When Al-site Mo (Mo_Al) in AlSb (charge +1, 2 unpaired electrons, no free-carrier scattering) is calculated with PBEsol (partly with r²SCAN force constants) + T-matrix and Boltzmann transport (remark: the same calculation in r2SCAN missed its lab check on dopants that give free carriers; the defect's scattering is probably a little low; leaves out scattering by the defect's spin or reorientation), the defect density threshold for 10% suppression of κph at room temperature is 7.9e+18 cm^-3 and the defect density threshold for 50% suppression of κph at room temperature is 1.2e+20 cm^-3.
When the etch step (*Ge)(*Si)(*SiH)GeF + HF(g) + H2O(g) → (*Ge)(*Si)GeF2 + *SiH2 + H2O(g) (HF breaking the Ge-Si dimer bond, with H2O as the proton's relay) on (2×1)-reconstructed Si0.5Ge0.5(100) surface with each dimer atom terminated by one hydrogen atom (at the Ge that starts bonded to F at 1.77, Si at 2.40, Si at 2.46 and Ge at 2.44 Å, whose 2.46 Å bond breaks, 1.22 nm² cell) is calculated with transition-state theory on HSE06-D3(BJ)//r²SCAN+rVV10 (remark: r2SCAN+rVV10 missed its lab check on barriers; one random arrangement of the alloy), the base-10 logarithm of the first-order rate constant in s⁻¹ for reaction of the adsorbed reactant at 25 °C is -12.4, the base-10 logarithm of the first-order rate constant in s⁻¹ for reaction of the adsorbed reactant at 250 °C is -1.9 and the base-10 logarithm of the first-order rate constant in s⁻¹ for reaction of the adsorbed reactant at 600 °C is 3.6.
When the reaction 1/2 [Cu(Me-amd)]2(g) + 7/6 [AlI3]2(g) + 7/2 H2(g) → CuAl2(s) + 1/3 AlH2(Me-amd)(g) + 2/3 CH3CHNCH3(g) + 2/3 HCN(g) + 7 HI(g) (Me-amd: N,N'-dimethylacetamidinate) is calculated with ωB97M(2) with measured sublimation enthalpies and rev-vdW-DF2's formation energy of the solid (remark: the same calculation in ωB97M-V missed its lab check), the ΔHr at 298 K is 8.05 eV.
When the H2PO4⁻ pathway for Si–O cleavage of the SiO_xN_y model cluster Si(NH2)2(OH)-OSiH3 in water (3 further explicit waters, etchant at 1 mol/L, associative path) is calculated with r²SCAN-D4/SMD//B3LYP-D4 (remark: this method missed its lab check; the change with temperature is unreliable; probably overstates the barrier, as another protonated group would leave first), the per-bond log10 TST rate (rate in s⁻¹) for 1 M etchant at T = 80 °C is 3.8 and the per-bond log10 TST rate (rate in s⁻¹) for 1 M etchant at T = 160 °C is 5.6.